Calculated properties

When the (110) surface of Sr2CaBN3 (P4/mmm) (10.4 Å film) is calculated with rev-vdW-DF2, the ionization potential is 2.84 eV.